Calculated properties

Compound; Case; Functional; Remark; Result
reaction NiCp(NO)* → Ni(Cp)* + NO* on Ni-terminated δ-Ni2Si(100) (axes b < a < c) precovered with 4.8 I per nm²; A = 1.05 nm²; harmonic transition-state theory on rev-vdW-DF2; "this method missed its lab check on clean surfaces' barriers; no saddle was found on the path; may be too fast, as any rise to the separated fragments isn't counted"; "log10 of the rate constant of the forward reaction in s⁻¹ at 200 °C 10.8; log10 of the rate constant of the forward reaction in s⁻¹ at 300 °C 11.4; log10 of the rate constant of the forward reaction in s⁻¹ at 400 °C 11.8; log10 of the reactive sticking coefficient at 300 °C, neglecting site blocking by the layer 0.0"
a bilayer of GaSe-type GaInS2 (S-In-Ga-S from the bottom) on GaSe sliding from AbbA BaaB to AbbA CbbC stacking; sites lettered from the bottom, anions in capitals, strained to a common lattice; LDA; "not checked against measurements; the LDA lacks long-range dispersion"; interlayer binding energy (in AbbA BaaB stacking) 9.06 meV/Å²
aluminum nitride; Ca–Li defect pair (Ca_Al–Li_Al), charge 0, spin 1/2, about C1 symmetry, nucleus: N with 4 Al at 1.86 to 1.90 Å, 2.84 Å from the atom with the most spin; r²SCAN on HSE06 geometries; -; "¹⁴N quadrupole coupling constant e²qQ/h 0.19 MHz; site spin magnetisation (Voronoi-cell integration) 0.028 electrons"
amorphous indium zinc oxide with an atomic In:Zn ratio of 1:2; "O atom (bonded to 2 In and 2 Zn; 2.75 Å from the defect) at interstitial H (charge -1; as H on metal; nearest metals Zn at 1.6 Å, Zn at 1.9 Å, In at 2.2 Å, Zn at 3.0 Å and In at 3.4 Å)"; r²SCAN; "not checked against measurements; a learned potential made the glass; usually not the lowest form at this charge; without the cell's charged background, about 0.2 eV higher per unit of positive charge; with the core hole its sign may differ"; "initial-state contribution to the O 1s binding energy shift from the average over O atoms in the defect-free film 0.14 eV; ΔE_B(O 1s, initial state) with respect to the same site in the defect-free cell -0.10 eV"
the gas-phase dissociative ionization e⁻ + YH(OiPr)2 → Y(OiPr)2 + H⁺ + 2 e⁻; -; ωB97M-V//ωB97X-D3(BJ); not checked against measurements; 0 K thermochemical limit for the reaction 16.48 eV
intermediate of the gas-phase ligand exchange PtH(CH3)2Cp + AlH3 → PtH2(CH3)Cp + AlH2(CH3); singlet state, after bond formation but before bond cleavage; PW6B95-D3(BJ)//ωB97X-D3(BJ); not checked against measurements; ΔH(298 K) relative to separated reactants -26.7 kJ mol⁻¹
additional S atom in a-WN; averaged over the simulated samples; r²SCAN; "not checked against measurements; an unconverged hop may be higher; a learned potential made the glass"; zero-point correction to the activation energy of permeation (from triplet S2 gas) 0.03 eV
tantalum occupying one tungsten site in a single layer of 2H-WS2 in vacuum with both in-plane lattice constants expanded by 2%; -; r²SCAN+rVV10; "a lower bound, as the guest's own compounds aren't counted; not checked against measurements"; "E_f (q = 0, W-rich, μ_Ta = μ(bcc Ta)) -0.91 eV; E_f (q = 0, S-rich, μ_Ta = μ(bcc Ta)) -3.42 eV"